{"compound": "YCrNbO7", "space_group": "P21/c", "method": "r2SCAN+rVV10", "density [g/cm3]": 4.42, "energy above the lowest-energy combination of other phases [meV atom⁻¹]": 75, "cohesive energy [eV atom⁻¹]": 6.22}
{"compound": "CrAgGe2", "space_group": "P2_1", "method": "DFT (r2SCAN)", "volume [A^3/atom]": 17}
{"compound": "Cs2Mn3S4", "space_group": "Ibam", "method": "hybrid DFT (HSE06)", "magnetic moment [μB/atom]": 0.0}
{"compound": "NbNi2P2", "space_group": "P-3m1", "method": "r2SCAN+rVV10", "magnetic moment [μB/atom]": 0.0}
{"compound": "Ca2CuSe3", "space_group": "P-3m1", "method": "DFT (r2SCAN)", "density [g/cm3]": 4.37, "energy above the lowest-energy combination of other phases [meV atom⁻¹]": 126, "cohesive energy [eV atom⁻¹]": 4.10}
{"compound": "HfW4C5 (01-18) surface", "space_group": "R-3m", "method": "DFT (r2SCAN)", "workfunction [eV]": 4.2}
{"compound": "TiNb2Al", "space_group": "F-43m", "method": "DFT (r2SCAN)", "volume [A^3/atom]": 17}
{"compound": "Pb7C2", "space_group": "P-1", "method": "DFT (r2SCAN)", "volume [A^3/atom]": 27}
{"compound": "SrVO3F", "space_group": "P-62m", "method": "DFT (r2SCAN)", "formation energy per atom [eV atom⁻¹]": -3.1}
{"compound": "Li2S (lithium sulfide)", "space_group": "P-3m1", "system": "(10-10) surface plane", "method": "DFT (r2SCAN)", "remark": "perhaps lowered by a distortion", "surface energy per unit area [J/m²]": 0.2}
{"compound": "VCu3P2", "space_group": "P4_2/mcm", "method": "r2SCAN+rVV10", "volume [A^3/atom]": 14}
{"compound": "Ag5SbPON", "space_group": "P1", "method": "r2SCAN+rVV10", "formation energy per atom [eV atom⁻¹]": -0.4}